Calculated properties

Formula & Case & Method & Remark & E_seg vs. substitutional solute in bulk Rh (E_seg < 0: segregation favored) [eV] \\
\hline
Al at the Σ9 (114)[1-10] symmetric tilt grain boundary in fcc Rh & substituting on the most compressed Rh site, one solute atom per 1.23 nm² & r²SCAN & this method missed its lab check & -0.03 \\